Computed values

compound & system & theory & result \\
\hline
gaseous YO(OH)⁺ & doublet, cation of: hydroxooxoyttrium & ωB97X-D3(BJ) & smallest yttrium–oxygen internuclear separation (central atom to ligand) 1.922 Å; longest Y(center)–O(ligand) distance 2.020 Å; angle O-Y-O 109 degrees \\
gaseous [Y(OiPr)3]2 & - & PBE0-D3(BJ) & r_min(Y–O), centre to ligand 2.029 Å; longest Y–O coordination distance at the Y center 2.249 Å; intrinsic atomic orbital charge on the central Y 1.34 e; q_Bader(Y), central atom 2.24 e; intramolecular distance between the two central atoms 3.507 Å \\